{"formula": "post-reaction complex of the ligand exchange RhCl₃ + SiH₂Cl₂ → RhHCl₂ + SiHCl₃ in the gas phase", "case": "spin-zero state", "xc": "PBE0-D3(BJ)//ωB97X-D3(BJ)", "remark": "not checked against measurements; a ground state's spin is unsure", "relative enthalpy ΔH at 298 K (isolated reactants taken as zero) [kJ mol⁻¹]": -209.9}
{"formula": "amorphous SiO2 between Mo(110) electrodes with 1.8 more O per nm²", "case": "O atom (bonded to 1 Si at 1.61 Å and 1 Ti at 1.89 Å with an angle of 99°; bonded to the added Ti; 3.3 Å into the amorphous SiO2 from the electrode's outer plane) at Ti on Si's site (2.5 Å into the amorphous SiO2 from the electrode's outer plane) in a stack", "xc": "LAK ΔSCF on r2SCAN geometries", "remark": "atoms' shifts narrowly missed their lab check; one small model of the interface; the stack has a lower, rebuilt form; includes a wider rearrangement of the stack; the shift's zero is unsure by a few tenths of an eV", "O 1s XPS chemical shift from the mean binding energy 3–5.5 Å from the metal electrode in defect-free amorphous SiO₂ [eV]": -1.98}
{"formula": "intermediate species in Ga–O bond rupture via F⁻ attack on GaF₂(H₂O)-OGa(OH)₂(H₂O) (a molecular model of Ga₂O₃) in aqueous medium", "case": "3 further explicit waters, etchant at 1 mol/L, a path on which the metal first binds the new group; at this point: with the bond whole and a new group other than water on the metal", "xc": "ωB97M-V/SMD//B3LYP-D4", "WBI(Ga–O_leaving)": 0.39}
{"formula": "rock salt ZnO with Hf on 4.17% of the cation sites and compensating vacancies on 4.17% of the cation sites", "case": "stress-free, one quasi-random Zn44Hf2O48 cell", "xc": "r2SCAN+rVV10", "effective coordination number of hafnium": 5.7, "average bond length of Hf [Å]": 2.081, "effective coordination number of zinc": 5.9, "average bond length of Zn [Å]": 2.125, "effective coordination number of oxygen": 5.7, "average bond length of O [Å]": 2.123}
{"formula": "non-crystalline In–Ga–Zn oxide with [In]:[Ga]:[Zn] = 3:1:1", "case": "In atom (with a share of the trapped electrons; neighbours O at 2.11, 2.16, 2.20 and 2.21 Å; nearest metal In at 2.71 Å; 2.74 Å from the defect) at interstitial H (charge -1; as a hydroxyl; nearest metals Zn at 2.4 Å, Zn at 2.7 Å, In at 2.7 Å, In at 2.9 Å and In at 2.9 Å)", "xc": "HSE06 on r2SCAN geometries", "remark": "such values missed their lab check, which had only other elements; a learned potential made the glass; metals trap two of the electrons, and in HSE06 such forms are almost never as stable as charge +1; includes a lasting rearrangement of the glass", "¹¹⁵In C_Q [MHz]": 395, "quadrupolar asymmetry parameter ηQ": 0.63}
{"formula": "the reaction Ni(CH2CHCH2)(Cp)* → Ni(Cp)* + CH2CHCH2* on Al-terminated Ni2Al3(10-11)", "xc": "rev-vdW-DF2", "stretched Ni-C bond length in the TS geometry (bond breaking) [Å]": 2.21, "magnitude of the TS imaginary frequency with the slab atoms held fixed [cm^-1]": 54, "Bader charge on the adsorbate in the transition state (net) [e]": -1.28, "ZPE correction to the forward barrier [eV]": -0.03}
{"formula": "c-Si (Fd-3m) at a substitutional Be doping level of 3.9×10²⁰ cm⁻³ (atomic fraction 0.781%)", "case": "regularly spaced neutral dopants, constrained to the pristine r2SCAN cell, no SO coupling", "xc": "LAK on r2SCAN geometries", "remark": "not checked against measurements; the mass is rough, as the band is strongly mixed", "Fermi velocity relative to that of the undoped band, corrected for supercell zone folding": 0.90}
{"formula": "surface reaction HCOOH(ads) → HCO(ads) + OH(ads) on PF₃-covered Rh(111) (3.0 PF₃ per nm²)", "case": "simulation cell of 1.01 nm² in the surface plane", "xc": "optB88-vdW//rev-vdW-DF2", "remark": "the same calculation in rev-vdW-DF2 missed its lab check on clean surfaces' barriers; the barrier may be too high, as the path starts above the reactants' lowest state", "activation barrier relative to the adsorbed reactant [eV]": 0.59, "activation barrier for the back reaction starting from separately adsorbed products [eV]": 0.53}
{"formula": "hydroxylated α-Al₂O₃(0001) surface with 15.3 bridging OH groups per nm²", "case": "O atom (in Cl2OV; bonded to V; accepting an H bond from O) of the adsorbed product of the step O-H* + VOCl3 → O-VOCl2* + HCl, at a coverage of 0.73/nm²", "xc": "r2SCAN on r2SCAN+rVV10 geometries", "remark": "the product may have lower forms; less sure, as electrons probably drifted into a level that the hole pulls down", "Bader charge on O in the core-hole state, including the charge of the hole [e]": -0.50, "extra electrons in the adsorbate's Bader volumes with the core hole relative to the ground state (overestimate of charge transfer)": 0.39}
{"formula": "freestanding (111)-oriented HfO₂ thin film 3 cation layers thick, cut from the ferroelectric orthorhombic Pca2_1 phase", "case": "polar axis [001], F-substituted surfaces, 4 O per 45 Å² on each face exchanged for 2 F apiece", "xc": "r2SCAN+rVV10", "remark": "not checked against measurements; it may have no barrier to the lower form; only metastable", "average bond length d_avg of O coordinated to 3 metal atoms at the surface with negative polarization charge [Å]": 2.03, "average Bader charge of O bonded to 3 cations at the negative polar face [e]": -1.24, "average bond length d_avg of O coordinated to 4 metal atoms at the surface with negative polarization charge [Å]": 2.21, "average Bader charge of O bonded to 4 cations at the negative polar face [e]": -1.34}
{"formula": "zirconium disilicide", "sg": "Cmcm", "case": "self-supporting film (orientation (001), thickness 0.73 nm), 4-monolayer film, J ∥ [11̄0], 300 K", "xc": "PBEsol on rescaled r2SCAN geometries", "remark": "not checked against measurements", "ballistic conductance per unit width at E − EF = -0.2 eV [G₀/nm]": 4.43, "ballistic conductance per unit width at E − EF = -0.1 eV [G₀/nm]": 4.91, "ballistic conductance per unit width at E − EF = +0.1 eV [G₀/nm]": 4.43, "ballistic conductance per unit width at E − EF = +0.2 eV [G₀/nm]": 3.97}
{"formula": "antipolar o-Hf₀.₅Zr₀.₅O₂ (Pbca) with 6.25% K cation substitution compensated by 4.69% vacancies on the O sublattice", "case": "zero external stress, random alloy modelled by one Hf₁₅Zr₁₅K₂O₆₁ SQS", "xc": "DFT (PBEsol)", "remark": "not checked against measurements; a more distorted form of the stress-free polar phase is lower", "energy relative to the polar orthorhombic Pca2_1 phase [meV per formula unit]": -24.7}
{"formula": "three-N-backbonded Ga dangling bond plus NH₂ near the interface between SiO₂ and the polar faces of Al₀.₂₅Ga₀.₇₅N", "case": "0.6 Å inside Al₀.₂₅Ga₀.₇₅N from interface 1, where its (0001) metal face meets SiO₂", "xc": "hybrid DFT (HSE06)", "remark": "one site in one model; its depth differs with its charge; this method missed its lab check", "isotropic N-14 hyperfine coupling constant of the atom with the largest spin density, charge state +1 [MHz]": 39.1}
{"formula": "germanium (100) surface in the 2×1 reconstruction with one iodine atom at each end of every dimer", "case": "etch step (*Ge)2(*GeI)GeI + HI(g) → (*Ge)2GeI2 + *GeHI (HI breaking the Ge-Ge dimer bond), periodic slab with a lateral area of 1.28 nm²", "xc": "r2SCAN+rVV10", "product Ge-I bond length (new bond) [Å]": 2.57, "product Ge-H bond length (new bond) [Å]": 1.54}
{"formula": "wurtzite ZnO", "sg": "P63mc", "case": "Li on Zn's site next to S on O's site, in its lowest form at each charge", "xc": "hybrid DFT (HSE06)", "remark": "not checked against measurements", "lowest eigenvalue of the elastic dipole tensor in charge state +1, with the Fermi level at the VBM (positive for lattice expansion) [eV]": 3.4, "intermediate principal value of the elastic dipole tensor (positive = expansive) for charge state +1, Fermi level at the VBM [eV]": 11.9, "largest elastic dipole eigenvalue at charge +1, Fermi energy at the valence-band maximum (positive if the lattice expands) [eV]": 16.2}
{"formula": "C", "sg": "Fd-3m", "case": "vanadium (V, which isn't a vacancy) on C's site, charge -1, spin 1, about Td symmetry, nucleus: V with 12 C at 1.82 to 2.57 Å, part of the defect and with the most spin", "xc": "r2SCAN on HSE06 geometries", "spin density integrated over the atom's Voronoi cell [electrons]": 1.608}
{"formula": "monolayer Si₂SSe in the SnS structure, Si and S on top, Si and Se at the bottom", "case": "lowest-energy configuration from a 3 × 1 cell search at the polar-phase lattice constants, P1", "xc": "r2SCAN+rVV10", "remark": "not checked against measurements; the gap closes away from the polar form, so it's sensitive to the k-mesh; the gap closes, so it's sensitive to the k-mesh; only roughly relaxed, and may have returned to the polar or another known form", "total energy with respect to the polar structure [meV per 4-atom cell]": -277.00}
{"formula": "non-crystalline In–Ga–Zn oxide with [In]:[Ga]:[Zn] = 1:2:1", "case": "In atom (bonded to 6 O; 3.66 Å from the defect) at interstitial H (charge -1; as a hydroxyl; nearest metals Zn at 2.2 Å, Ga at 2.2 Å, In at 2.7 Å, Zn at 2.8 Å and Ga at 3.1 Å)", "xc": "HSE06 on r2SCAN geometries", "remark": "such values missed their lab check, which had only other elements; a learned potential made the glass; metals trap two of the electrons, and in HSE06 such forms are almost never as stable as charge +1", "¹¹⁵In C_Q [MHz]": -114}
{"formula": "amorphous HfO₂ on single-layer WS₂", "case": "O atom (bonded to 4 Hf at 2.07 to 2.34 Å; 2.4 Å from the defect's centre; 6.1 Å into the amorphous HfO2 from the other interface) at an O vacancy (charge 0; 6.2 Å into the amorphous HfO2 from the interface) in a stack", "xc": "PBEsol ΔSCF on HSE06+D3(BJ) geometries", "remark": "atoms' shifts narrowly missed their lab check; one small model of the interface", "core-level shift (CLS) of O 1s from its mean binding energy inside the pristine (defect-free) amorphous HfO₂ [eV]": 0.29, "initial-state component of the O 1s binding-energy shift, referenced to the average peak position inside the pristine a-HfO₂ [eV]": 0.39, "screening contribution to the O 1s binding-energy shift with respect to the average inside the a-HfO₂ without the defect [eV]": -0.10}
{"formula": "non-crystalline SiO₂ bearing 4.1 surface OH groups per nm²", "case": "reaction O-H* + O-Nb(NtBu)(NEt2)2* → (O)2Nb(NtBu)(NEt2)* + HNEt2 (later ligand exchange; following O-H* + Nb(NtBu)(NEt2)3 → O-Nb(NtBu)(NEt2)2* + HNEt2; the grafted Nb is bonded to one O of the surface), periodic cell with a 1.45 nm² cross section", "xc": "rev-vdW-DF2//r2SCAN+rVV10", "remark": "not checked against measurements; may be largely strain; one patch of a glass that a learned potential made", "reaction energy ΔE with the products at infinite separation [eV]": 0.20, "reaction energy with the products still adsorbed [eV]": -0.35, "energy of desorption of the volatile reaction product [eV]": 0.56}
{"formula": "thermally activated ALD of MoSi₂ on the silicon-terminated (101̄1) plane of its hexagonal form, dosing MoO₂Cl₂ and then SiH₃N(CH₃)₂", "case": "doses: 10 Pa for 2 s then 100 Pa for 10 s, with 5 s purges", "xc": "a mean-field microkinetic model on r2SCAN+rVV10//rev-vdW-DF2 (worse than guessing on published processes)", "remark": "this model missed its lab check; some by-products' volatility is assumed; saturation is unsure, as dense layers rebuild the surface; no growth of MoSi2, with solid SiO2 favoured; that may be false, as this functional puts deposition too far uphill", "net Mo growth per cycle at 100 °C [atoms/nm²]": 0.00, "net Si growth per cycle at 100 °C [atoms/nm²]": 0.00, "net Mo growth per cycle at 200 °C [atoms/nm²]": 0.00, "net Si growth per cycle at 200 °C [atoms/nm²]": 0.00, "net Mo growth per cycle at 300 °C [atoms/nm²]": 0.00, "net Si growth per cycle at 300 °C [atoms/nm²]": 0.00}
{"formula": "amorphous In-Ga oxide (In:Ga = 1:5)", "case": "O atom (bonded to 2 In and 2 Ga at 1.96 to 2.31 Å), defect-free, quenched sample 7", "xc": "HSE06 on r2SCAN geometries", "remark": "such values missed their lab check; a learned potential made the glass", "¹⁷O quadrupolar coupling constant C_Q [MHz]": 3.45}
{"formula": "silicon (100) surface in the 2×1 reconstruction with one hydrogen atom at each end of every dimer", "case": "etch step (*Si)2(*SiH)SiH → the surface without it + SiH2(g) (SiH2 leaving, with its neighbour's H), periodic slab with a lateral area of 1.18 nm²", "xc": "r2SCAN+rVV10", "remark": "for the first to leave a perfect terrace", "change in perpendicular dipole moment per cell from the starting surface to the end of the step (positive towards the vacuum, any evolved gas removed) [e Å]": -0.07}
{"formula": "non-crystalline In–Ga–Zn oxide with [In]:[Ga]:[Zn] = 4:1:1", "case": "In atom (bonded to 5 O; 3.57 Å from the defect) at an O vacancy with one H 3.5 Å away (charge -1; as H on metal; the missing O was bonded to 2 In and 1 Ga; the metals nearest to the vacant site are In at 1.7 Å, In at 1.8 Å, In at 2.1 Å, In at 3.0 Å and In at 3.6 Å)", "xc": "LAK on r2SCAN geometries", "remark": "such values missed their lab check, which had only other elements; a learned potential made the glass; it may ionize in a larger cell; metals trap two of the electrons, and in HSE06 such forms are almost never as stable as charge +1", "¹¹⁵In C_Q [MHz]": 207}
{"formula": "a shorted capacitor of polar (Pca21) Hf0.5Zr0.5O2 (111) between Pt(111) electrodes", "case": "6 cation planes thick, ordered alloy, fcc Pt strained to fit the film, abrupt single-domain model, polarization counted from cubic fluorite, polarized from bottom to top, with one O vacancy just above cation plane 1 from the bottom (by its place in the cubic fluorite), on a site that is threefold in the bulk, one per 45 Å², neutral cell", "xc": "PBEsol with a finer k-mesh on r2SCAN+rVV10 geometries", "remark": "not checked against measurements; an electrode reconstructed; the vacancy moved to another sort of site, and these values are for that one; includes a slide or shear of the stack", "uncorrected vacancy formation energy referenced to O₂ at 0 K [eV]": 2.35}
{"formula": "the gas-phase ion-pair formation e⁻ + MnBr(CO)3 → Mn(CO)3⁺ + Br⁻ + e⁻", "xc": "CCSD(T)//ωB97X-D3(BJ)", "remark": "not checked against measurements; some of this molecule's thresholds have a large triples correction", "reaction threshold energy from thermochemistry at 0 K [eV]": 7.27}
{"formula": "indium gallium zinc oxide", "case": "O PKA, layered, Ga/Zn-ordered structure, axes b < a < c, bonded to 3 In and 1 Zn, 182-atom cell at 0 K, kicked along [-0.74 1 -0.52], 51° from pointing at a bonded neighbour, on a line that passes 0.7 Å from the Ga atom 3.8 Å ahead", "xc": "r2SCAN molecular dynamics", "remark": "this method missed its lab check in oxides; may be off, as a trajectory didn't conserve energy well; may depend on the k-points and the cell's size", "TDE for any surviving defect [eV]": 16.4, "displacement threshold Td for generating any Frenkel pair [eV]": 16.4}
{"formula": "amorphous oxide of In and Zn in the atomic ratio 1:2", "case": "O atom (bonded to 2 In and 2 Zn; 2.88 Å from the defect) at an O vacancy (charge 0; the missing O was bonded to 4 Zn; nearest metals Zn at 1.6 Å, Zn at 1.7 Å, Zn at 1.8 Å, Zn at 2.4 Å and Zn at 3.4 Å)", "xc": "DFT (r2SCAN)", "remark": "such values missed their lab check; a learned potential made the glass", "¹⁷O quadrupolar coupling constant C_Q [MHz]": 2.27, "quadrupolar asymmetry parameter ηQ": 0.56}
{"formula": "elementary step CH₃OH* → CH₂OH* + H* on N(CH₃)₂-covered Mo(110) with 4.5 preadsorbed N(CH₃)₂ per nm²", "case": "simulation cell of 1.12 nm² in the surface plane", "xc": "RPBE//rev-vdW-DF2", "remark": "not checked against measurements; the layer rearranges into a higher form than its reference, and a lower one may exist", "ΔE_rxn (species adsorbed separately) [eV]": 0.42}
{"formula": "ScF3(100) at its sixfold site", "case": "reaction Sc(NH3)* + 3 F* → Sc vacancy + ScF3(NH3)(g) at a top Sc atom (originally bonded to 6 F), 1.62 nm² cell", "xc": "RPBE//r2SCAN+rVV10", "remark": "not checked against measurements; a state may be metastable; includes a rearrangement of the surface; the vacancy's form may be peculiar to r2SCAN+rVV10", "desorption energy (E_des) of the etch product [eV]": 3.75}
{"formula": "the Σ43 (335)[1-10] symmetric tilt grain boundary in fcc Cu", "case": "pulled along its normal at 0 K with the lateral lattice held, 44-site bicrystal 2.5 Å across at its narrowest with boundaries 12 Å apart, 450 eV cutoff", "xc": "DFT (r2SCAN)", "remark": "not checked against measurements; the cell's two boundaries interact; usually a few % past an instability", "theoretical tensile strength (peak normal stress) [GPa]": 18.1}
{"formula": "SiH₃SiH₂SiH₂ on Si-terminated NiSi₂(111) with a preadsorbed PF₃ density of 1.7 × 10¹⁴ cm⁻²", "case": "simulation cell of 1.15 nm² in the surface plane", "xc": "rev-vdW-DF2", "remark": "an adsorbed state may be short-lived", "q_Bader(ads) [e]": 0.03, "ΔΦ_ads [eV]": 0.10, "highest harmonic wavenumber of the adsorbate [cm^-1]": 2156}